Calculated properties

- (101) face of α-cristobalite (SiO2) bearing 4.9 single silanols (≡Si–OH) per square nanometre, reaction O-Ga(NMe2)2* + H2O → O-Ga(NMe2)(OH)* + HNMe2 (co-reactant's ligand exchange; following O-H* + Ga(NMe2)3 → O-Ga(NMe2)2* + HNMe2; the grafted Ga is bonded to one O and one OH of the surface), 1.63 nm² supercell: HSE06-D3(BJ)//r²SCAN+rVV10 calculated gap of the thin slab with its surface states (before the step) 5.30 eV, highest occupied level of the slab (before the step, relative to vacuum) -6.24 eV, lowest unoccupied level of the slab (before the step, relative to vacuum) -0.94 eV, calculated gap of the thin slab with its surface states (at the transition state) 5.26 eV, calculated gap of the thin slab with its surface states (after the step, with any gaseous product gone) 5.71 eV, highest occupied level of the slab (after the step, with any gaseous product gone, relative to vacuum) -6.95 eV
- Si(111) with hydrogen termination, reaction GeH3SiH3(g) + H* → GeH3* + SiH4(g) (exchange with a surface group; the molecule's Ge atom gives one of its own H atoms to the leaving group, and takes the surface's) at a surface Si atom, 1.15 nm² supercell: HSE06-D3(BJ)//r²SCAN+rVV10 (remark: its k-points omit Γ, so the gap may be too wide) calculated gap of the thin slab with its surface states (before the step) 1.68 eV, highest occupied level of the slab (before the step, relative to vacuum) -5.24 eV, lowest unoccupied level of the slab (before the step, relative to vacuum) -3.56 eV, calculated gap of the thin slab with its surface states (after the step, with any gaseous product gone) 1.68 eV, highest occupied level of the slab (after the step, with any gaseous product gone, relative to vacuum) -5.26 eV, lowest unoccupied level of the slab (after the step, with any gaseous product gone, relative to vacuum) -3.58 eV
- β-Si3N4(0001) surface with 6.0 OH/nm² and 6.0 NH/nm², reaction O-H* + Si2Cl6 → O-Si(SiCl3)Cl2* + HCl (first ligand exchange; SiCl3 = trichlorosilyl), 1.50 nm² supercell: HSE06-D3(BJ)//r²SCAN+rVV10 (remark: one edge is a state of the slab's back) calculated gap of the thin slab with its surface states (before the step) 5.01 eV, highest occupied level of the slab (before the step, relative to vacuum) -7.26 eV, lowest unoccupied level of the slab (before the step, relative to vacuum) -2.25 eV, calculated gap of the thin slab with its surface states (after the step, with any gaseous product gone) 5.00 eV, highest occupied level of the slab (after the step, with any gaseous product gone, relative to vacuum) -7.14 eV, lowest unoccupied level of the slab (after the step, with any gaseous product gone, relative to vacuum) -2.14 eV
- Si0.5Ge0.5(100)(2×1) with two Cl per dimer (one on each atom), etch step (*Ge)(*Si)(*SiCl)GeCl + H(g) → (*Si)(*SiCl)GeHCl + *Ge• (H• breaking the Ge-Ge back bond), at a site with one Ge that starts bonded to Cl at 2.16, Si at 2.40, Si at 2.47 and Ge at 2.44 Å, whose 2.44 Å bond breaks, 1.22 nm² cell: HSE06-D3(BJ)//r²SCAN+rVV10 (remark: its k-points omit Γ, so the gap may be too wide; one random arrangement of the alloy) calculated gap of the thin slab with its surface states (before the step) 1.89 eV, highest occupied level of the slab (before the step, relative to vacuum) -6.61 eV, lowest unoccupied level of the slab (before the step, relative to vacuum) -4.72 eV, calculated gap of the thin slab with its surface states (with the products adsorbed) 0.93 eV